| crystal | symmetry | functional | result |
|---|---|---|---|
| Ca2AsAt | R-3m, #166 | DFT (r2SCAN) | r2SCAN band gap without spin-orbit coupling 1.93 eV |
| Ca3LaAs3 | P213, #198 | r2SCAN+rVV10 | absolute value of eQV_zz/h at the arsenic nucleus 44.8 MHz; As NQR frequency ν_NQR (highest line) 24.7 MHz |